La3Pd4In7 (C2/m) / r2SCAN meta-GGA / Fermi-level DOS projected onto La 5d orbitals (per eV per La atom) 0.84 / Fermi-level DOS projected onto La 4f orbitals (per eV per La atom) 0.089 / Fermi-level DOS projected onto Pd 4d orbitals (per eV per Pd atom) 0.17 / Fermi-level DOS projected onto In 5s orbitals (per eV per In atom) 0.053 / Fermi-level DOS projected onto In 5p orbitals (per eV per In atom) 0.43
Ti2Nb2C3 (No. 12) / r2SCAN meta-GGA / Fermi-level DOS projected onto Ti 3d orbitals (per eV per Ti atom) 0.37 / Fermi-level DOS projected onto Nb 4d orbitals (per eV per Nb atom) 0.60 / Fermi-level DOS projected onto C 2p orbitals (per eV per C atom) 0.070